Formula	Symmetry	Case	Method	Remark	Result
antipolar orthorhombic (Pbca) HfO₂ doped with 12.5 cat.% Tb, charge-compensated by oxygen vacancies on 3.12% of the O sites	-	stress-free, one quasi-random Hf28Tb4O62 cell	HSE06 on r²SCAN+rVV10 geometries	not checked against measurements	energy relative to the polar Pca21 phase -0.7 meV per formula unit
layered hexagonal (held flat) Al0.67Sc0.33N with Zn on 8.33% of the cation sites and Ti on 8.33% of the cation sites	-	stress-free, one quasi-random Al24Sc16Ti4Zn4N48 cell	PBEsol	not checked against measurements	energy relative to the wurtzite phase 15.1 meV per formula unit
Mo on Ru(0001)-supported pseudomorphic bilayer W (one adatom)	-	-	PBEsol	not checked against measurements; the search for paths was incomplete; probably depends on the cell's size; the added element's arrangement is assumed	hopping diffusion barrier in the easiest direction 0.184 eV; hopping diffusion barrier in the second easiest direction 0.185 eV
bare Ag(111) surface	-	ordered monolayer of the alkyne C8H6 (R-C≡CH → RCC* + ½ H2, R = phenyl), 4.63 molecules per nm², 2 per cell	rev-vdW-DF2	-	mean number of bonds to the surface 3 per molecule; mean bond length from the molecule's C to the surface's Ag 2.26 Å
aqueous-phase hydrolysis of the Sn-O linkage by H₃O⁺ in the Sn(OH)₃-OSn(OH)₃ cluster representing SnO₂	-	4 further explicit waters, etchant at 1 mol/L, hydrolysis	ωB97M-V/C-PCM//B3LYP-D4	this method missed its lab check; includes the metal's uptake of water; the metal may hold too few waters; forms with a further bridge, which can be much lower, were left out	Gibbs energy of the reactant complex relative to the separated reactants (25 °C) -111.9 kJ/mol; Gibbs energy of the transition state relative to the separated reactants (Sn-O breaks and 2 H transfers, 25 °C) -57.8 kJ/mol; Gibbs energy of the product complex relative to the separated reactants (25 °C) -102.1 kJ/mol
interstitial H near the interface of HfSiO4 on Si(001)	-	0.1 Å into the Si from interface 1, the upper (001) face of Si against HfSiO4, bonded to 1 O at charge +1, bonded to 1 Si at charge -1	HSE06	one site in one model; a metastable level; its rebonding leaves an atom further out short of a bond; its depth differs with its charge; this method missed its lab check; includes rebonding	vertical level above valence band of Si (charge 0 to -1) 0.78 eV; relaxation energy after the vertical transition (charge 0 to -1) 0.63 eV; mass-weighted displacement ΔQ between the charge states (0/-1) 6.6 amu^½ Å
Pd₂Si	P6̄2m	manganese diffusion via vacancies, on Pd's site, paired with a vacancy of Pd	PBEsol on r²SCAN geometries	the same calculation in r2SCAN missed its lab check	activation energy of diffusion at a fixed vacancy concentration 1.29 eV
IrSi	Pnma	antimony impurity atoms dissolved, rich limits set by the pure elements or spontaneous vacancies, ignoring other compounds	r2SCAN	this method missed its lab check; this route is in doubt	equilibrium activation energy of diffusion by Si vacancies, from its most stable site (Ir-rich) 3.10 eV; equilibrium activation energy of diffusion by Si vacancies, from its most stable site (Si-rich) 4.57 eV
Ca-doped GaAs (F-43m, 3.4×10²⁰ cm⁻³, 1.56% of Ga sites substituted)	-	periodic array of neutral dopants, at the undoped r2SCAN lattice, no spin-orbit coupling	TASK on r²SCAN geometries	not checked against measurements	Fermi level below the valence band edge (undoped host with as many holes in jellium) 0.151 eV
(101) surface of α-cristobalite SiO₂ with 4.9 Q³ silanols/nm²	-	band of the bend of CH bonded to two C and Hf (mixed with the C-C stretch of CH bonded to two C and Hf; the 3rd highest in wavenumber of 6 such; 4 modes per cell) at the reacting site after the step O-H* + HfCp2Cl2 → O-Hf(C5H5)2Cl* + HCl, 1.6 nm² cell	r²SCAN+rVV10	such values missed their lab check in r2SCAN+rVV10; the product may have lower forms	harmonic wavenumber of the band's lowest mode 1081 cm-1; harmonic wavenumber of the band's highest mode 1092 cm-1
wurtzite AlN co-doped with Zn (8.33% of cation sites) and Hf (8.33% of cation sites)	-	(0001) film at +1% biaxial strain, one quasi-random Al40Zn4Hf4N48 cell, uniform polarization reversal through the layered hexagonal structure	r²SCAN+rVV10	-	volume per cation site (at the transition state) 19.72 Å³; c/a ratio (at the transition state) 1.399; computed band gap (at the transition state) 2.5 eV
Nb₂N	P3̄1m	point defect Pdᵢ	r2SCAN	not checked against measurements; a lower, disordered structure isn't counted	solution energy (against bulk Pd) 5.32 eV
amorphous In-Zn oxide (In:Zn = 2:1)	-	H atom (of a hydroxyl; nearest O at 0.970 and 2.15 Å; its O has In at 2.21 Å (which has 6 O), In at 2.27 Å (5 O)) at interstitial H (charge -1; as a hydroxyl; nearest metals Zn at 2.3 Å, In at 2.5 Å, In at 2.7 Å, In at 2.8 Å and In at 2.9 Å)	LAK on r²SCAN geometries	such values missed their lab check, which had only other elements; a learned potential made the glass; it may ionize in a larger cell; metals trap two of the electrons, and in HSE06 such forms are almost never as stable as charge +1	quadrupole coupling C_Q of ²H 0.278 MHz; field-gradient asymmetry η 0.05
amorphous In-Ga oxide (In:Ga = 1:2)	-	O atom (bonded to 1 In and 2 Ga; 2.58 Å from the defect) at interstitial H (charge -1; as H on metal; nearest metals In at 1.8 Å, In at 2.0 Å, Ga at 2.7 Å, Ga at 2.9 Å and Ga at 3.0 Å)	r2SCAN	not checked against measurements; a learned potential made the glass; usually not the lowest form at this charge; without the cell's charged background, about 0.2 eV higher per unit of positive charge; with the core hole its sign may differ	initial-state O 1s binding-energy shift (relative to its element's mean in the defect-free film) -0.33 eV; initial-state O 1s binding-energy shift (relative to the same atom without the defect) -0.54 eV
aniline adsorbed on fluorinated wurtzite ZnO(0001), with 5.6 bridging F per nm²	-	coverage 0.92 per nm², intact	ωB97M-V//r²SCAN+rVV10	not checked against measurements; the slab has an unscreened polarization field; a bond of the surface opens	adsorption energy (negative if bound) -2.07 eV
[Y(C₂H₇O₇P₂)(H₂O)₆]²⁺(aq) ⇌ [Y(C₂H₆O₇P₂)(H₂O)₆]⁺(aq) + H⁺(aq)	-	ligand, in any protonation state: 1-hydroxyethane-1,1-diphosphonate	ωB97M-V/SMD//B3LYP-D4 with 12 explicit outer waters	this method missed its lab check; the method's mean absolute error on like measurements is 1.6 log units	pKa at 25 °C -1.6; standard Gibbs energy of reaction at 25 °C -9.0 kJ/mol
conversion of adsorbed [CH₃][N]1[Si]2[N]([CH₃])[C]12[CH₃] into adsorbed cyclo[C(CH₃)N(CH₃)SiN(CH₃)] on Co(0001)	-	-	harmonic transition-state theory on optB88-vdW//rev-vdW-DF2	the same calculation in rev-vdW-DF2 missed its lab check on barriers; an earlier saddle may be higher; further bonds break past the saddle	log10 of the forward rate constant in s⁻¹ (200 °C) 2.5; log10 of the forward rate constant in s⁻¹ (300 °C) 3.7; log10 of the forward rate constant in s⁻¹ (400 °C) 4.6; log10 of the backward rate constant in s⁻¹ (300 °C) 10.2
monoclinic HfO₂	P2₁/c	point defect Hg_Hf, charge -1, spin 1/2, about C1 symmetry, nucleus: O with 3 Hf at 2.14 to 2.21 Å and 1 Hg at 2.21 Å, 4.36 Å from the atom with the most spin	r²SCAN on HSE06 geometries	-	quadrupole coupling eQVzz/h of ¹⁷O -3.36 MHz; net spin on the atom (in its Voronoi cell) 0.106 electrons
C	Fd3̄m	Si_C–Hᵢ center, net spin 0 μB at charge +1 and 1 μB at charge 0, in a metastable form at charge +1	r2SCAN	the pair isn't bound at some charges; one vibration describes it poorly; such values missed their lab check	Huang Rhys factor (charge +1, from the geometry of charge 0) 3.9; effective phonon energy (charge +1, along the +1/0 configuration coordinate) 134 meV; Huang Rhys factor (charge 0, from the geometry of charge +1) 15; effective phonon energy (charge 0, along the +1/0 configuration coordinate) 132 meV; emission width at 0 K (hole capture at charge 0) 0.16 eV
wurtzite GaN co-doped with Sr (25% of cation sites) and Si (25% of cation sites)	-	stress-free, one quasi-random Ga24Sr12Si12N48 cell	PBEsol	the same calculation in r2SCAN+rVV10 missed its lab check	optical permittivity perpendicular to c 6.13; optical permittivity along c 6.18
La₂O₃ (0001) (hexagonal, hydroxylated, 10.0 OH/nm²)	-	reaction OH* + HCOOH → O2CH* + H2O (surface group's replacement), 1.20 nm² cell	RPBE//r²SCAN+rVV10	not checked against measurements; no saddle was found; the product isn't quite the equation's	overall barrier (largest rise from any state to a later one, desorption included) 0.09 eV
Si-I	-	S_Si–Zn_Si center, charge +1, spin 1/2, about Cs symmetry, nucleus: S with 3 Si at 2.34 to 2.35 Å and 1 Zn at 2.59 Å, part of the defect, 4.03 Å from the atom with the most spin	HSE06	probably depends on the cell's size; the isotropic part lacks core polarization	isotropic ³³S hyperfine coupling a -1.82 MHz; axial ³³S hyperfine coupling b (A∥ = a + 2b) 0.56 MHz
amorphous In-Ga-O with In:Ga = 1:5	-	O atom (bonded to 3 Ga; 2.94 Å from the defect) at interstitial H (charge -1; as H on metal; nearest metals Ga at 1.9 Å, In at 1.9 Å, Ga at 3.0 Å, Ga at 3.2 Å and Ga at 3.5 Å)	LAK on r²SCAN geometries	such values missed their lab check; a learned potential made the glass; usually not the lowest form at this charge	quadrupole coupling C_Q of ¹⁷O 6.52 MHz
luzonite Ga3AlAs4	P-43m	interstitial N, an ordered alloy	r²SCAN with HSE06 band edges	a lower state may be missing	zero phonon line (electron capture at charge 0) 0.89 eV; relaxation energy (electron capture at charge 0) 0.53 eV; mean phonon energy (electron capture at charge 0) 28 meV; lower bound on the Huang Rhys factor (electron capture at charge 0) 18.9; classical barrier to nonradiative capture (electron capture at charge 0) 0.06 eV
HfZrO₄	Pc	N_O–W_Hf center, polar orthorhombic phase, Hf and Zr in alternate (001) planes, charge -1, spin 1, on the O site with 2 Hf and 2 Zr at a mean 2.19 Å, about C1 symmetry, nucleus: Hf with 6 O at 2.06 to 2.24 Å and 1 N at 2.19 Å, 3.42 Å from the atom with the most spin	DD-PBE0 on HSE06 geometries	-	net spin on the atom (in its Voronoi cell) 0.011 electrons
fluorine substituting for oxygen in amorphous In₂O₃	-	at an O site originally bonded to In at 2.06 Å, In at 2.13 Å, In at 2.21 Å, In at 2.44 Å	DD-PBE0	a learned potential made the glass; not checked against measurements; one site in one model	Fermi level, counted upwards from the conduction band minimum, at which the ion takes two electrons and parts into a neutral O vacancy and a distant ion (charge +1) 0.26 eV
Zn₂SiO₄ in non-crystalline form	-	reaction Zn-O + HF → Zn-F + H-O of one molecule with one Zn-O bond, at one 2.05 Å bond picked as typical, with the attacked Zn bonded to 4 O, and the leaving O to 1 Si and 2 Zn at angles of 104° and 116° to the bond	r²SCAN on r²SCAN+rVV10 geometries	not checked against measurements; a learned potential made the glass; the search is unsure in glasses with a metal	energy of the molecule beside the bond before it reacts (relative to the free gas and the empty glass) -0.13 eV
GaAs	F4̄3m	O interstitial at the As-core Lomer dislocation, Burgers vector 1/2⟨110⟩, line along ⟨110⟩, glide plane (001), core structure: 5/7 ring, one defect per 16.0 Å of line	r2SCAN	not checked against measurements; includes the potential of a charged line, which depends on the cell; the crystal between the cell's cores is strongly sheared	transition level above the bulk valence band (0/-2, at the core) 0.29 eV
Al(iPr-amd)(C₂H₅)* -> Al(C₂H₅)* + iPr-amd* on the Al-terminated (100) surface of NiAl	-	iPr-amd: N,N'-diisopropylacetamidinate	rev-vdW-DF2	this method missed its lab check; DFT didn't follow the whole path	activation barrier from the adsorbed reactant 0.92 eV
reactant complex of the gas-phase abstraction Ru(dmbd)(CO)3 + F → Ru(CH3C(CH2)C(CH2)CH2)(CO)3 + HF	-	doublet; dmbd: 2,3-dimethylbutadiene	ωB97X-D3(BJ)	-	C-H distance (bond that the reaction breaks) 1.10 Å; C-H Mayer bond order (bond that the reaction breaks) 0.93; F-H distance (bond that the reaction forms) 2.42 Å; F-H Mayer bond order (bond that the reaction forms) 0.00
T-phase (P4mm) BaTiO₃ (001) layer between two grounded Pt (001) contacts	-	17 cation planes thick, ending in TiO2, fcc Pt strained to fit the film, abrupt single-domain model, with Sn in place of all the outermost cations at its top interface, polarized toward the top interface, planes counted from the interface that the polarization points away from	r²SCAN+rVV10	not checked against measurements	density of states at the Fermi level in cation plane 7 5.7e-06 per eV per cation; density of states at the Fermi level in cation plane 8 6.7e-08 per eV per cation; density of states at the Fermi level in cation plane 9 1.5e-06 per eV per cation; density of states at the Fermi level in cation plane 10 9.1e-08 per eV per cation; density of states at the Fermi level in cation plane 11 1.8e-05 per eV per cation; density of states at the Fermi level in cation plane 12 4.6e-06 per eV per cation
CHCCHCCH + O → CHCCHCC + OH reaction with all species adsorbed on Ir(100)	-	-	optB88-vdW//rev-vdW-DF2	the same calculation in rev-vdW-DF2 missed its lab check	activation barrier from the separately adsorbed reactants 0.92 eV